Q: What does r2SCAN+rVV10 give for ordered WSe1.25S0.75 (No. 160)?
A: The wavenumber of the softest optical phonon is 110 cm-1 and the max. Gamma-point phonon frequency (incl. LO/TO splitting) is 410 cm-1.

Q: What does r2SCAN+U give for NpWO6 (No. 75)?
A: The wavenumber of the softest optical phonon is 106 cm-1.

Task: estimate the r2SCAN+U result for monoclinic wolframite-type CuWO4 (P2/c).
Answer: wavenumber of the softest optical phonon 102 cm-1

Q: What does r2SCAN+rVV10 give for Mn6Sb2S9 (No. 162)?
A: The wavenumber of the softest optical phonon is 48 cm-1.

Task: estimate the r2SCAN+U+rVV10 result for Cu2BeO3 (Pmmn).
Answer: wavenumber of the softest optical phonon 112 cm-1

Task: estimate the r2SCAN+U+rVV10 result for Cu(BF4)F (P21/c).
Answer: wavenumber of the softest optical phonon 44 cm-1

Task: estimate the r2SCAN+U result for Be19CrO20 (No. 115).
Answer: wavenumber of the softest optical phonon 30 cm-1

Q: What does r2SCAN+rVV10 give for CsSn2I5 (No. 12)?
A: The wavenumber of the softest optical phonon is 21 cm-1, the max. Gamma-point phonon frequency (incl. LO/TO splitting) is 151 cm-1 and the ν(Cs) for oscillation in unison with its own images is 29 cm-1.